Q: What does PBEsol give for AgCu₂SSe₃Ta [Cm]?
A: The B_0 is 35 GPa.

Q: What does r2SCAN give for CdZn3Se4 [I-42m]?
A: The B_0 is 62 GPa.

Task: estimate the PBEsol result for Rb2AuCl [R-3m].
Answer: B_0 14 GPa

Q: What does rVV10 give for the copper molybdenum bromide Cu₂MoBr₆ [R3̄]?
A: The B_0 is 23 GPa.

Task: estimate the r2SCAN result for NaNbRhIn intermetallic [F4̄3m].
Answer: B_0 131 GPa

Q: What does SevenNet-l3i5 (machine-learned potential) give for Na5HCl4 [I4/mmm]?
A: The B_0 is 23 GPa.

Task: estimate the r2SCAN result for CFe₂GeSc [Cmcm].
Answer: B_0 166 GPa

Q: What does PBEsol give for the yttrium iridium aluminum boride YIr₃AlB [P6₃/mmc]?
A: The B_0 is 217 GPa.

Task: estimate the PBEsol result for the cobalt magnesium silicide Co₂MgSi [Immm].
Answer: B_0 183 GPa

Task: estimate the PBEsol result for LaYBi intermetallic [I4/mmm].
Answer: B_0 57 GPa

Q: What does PET-OMat-S (machine-learned potential) give for the platinum palladium vanadium germanide PtPdV₆Ge₄ [Pm]?
A: The B_0 is 161 GPa.

Task: estimate the r2SCAN result for the francium gold selenide FrAu₃Se₂ [C2/m].
Answer: B_0 13 GPa

Task: estimate the PBEsol result for IrPd₅ intermetallic [P6̄m2].
Answer: B_0 227 GPa

Task: estimate the PBEsol result for Nb4VC5 [C2/m].
Answer: B_0 313 GPa

Q: What does PET-OMAD-S (machine-learned potential) give for GeMo₂Si₃Ta₄Zr₂ [C2]?
A: The B_0 is 176 GPa.

Q: What does PET-OMat-S (machine-learned potential) give for Pd5Au [C2/m]?
A: The B_0 is 159 GPa.